We ran r²SCAN on a Ga atom (bonded to 4 O; 2.26 Å from the defect) at interstitial H (charge -1; as a hydroxyl; nearest metals Ga at 2.3 Å, Zn at 2.4 Å, Zn at 2.7 Å, Ga at 2.8 Å and In at 2.9 Å) in a-InGaZnO4 (low density, 5.53 g/cc) (remark: such values missed their lab check; a learned potential made the glass; metals trap two of the electrons, and in HSE06 such forms are almost never as stable as charge +1) and found that its ⁷¹Ga quadrupolar coupling constant C_Q is 21.4 MHz and its EFG tensor asymmetry is 0.61.
We ran HSE06 on r²SCAN geometries on a Ga atom (bonded to 4 O; to 5 O without the defect; 2.35 Å from the defect) at an O vacancy holding two H (charge +2; as one H on metal and a hydroxyl; the missing O was bonded to 4 Ga; nearest metals Ga at 1.8 Å, Ga at 2.1 Å, Ga at 2.2 Å, Ga at 2.4 Å and Ga at 3.3 Å) in amorphous Ga2O3 (a-Ga2O3) (remark: such values missed their lab check; a learned potential made the glass) and found that its ⁷¹Ga quadrupolar coupling constant C_Q is -24.1 MHz.
We ran HSE06 on r²SCAN geometries on a Ga atom (bonded to 4 O; 3.81 Å from the defect) at interstitial H (charge +1; as a hydroxyl; nearest metals Ga at 2.4 Å, In at 2.7 Å, In at 2.7 Å, Ga at 3.0 Å and Zn at 3.3 Å) in non-crystalline In–Ga–Zn oxide with [In]:[Ga]:[Zn] = 1:3:2 (remark: such values missed their lab check; a learned potential made the glass) and found that its ⁷¹Ga quadrupolar coupling constant C_Q is 12.0 MHz.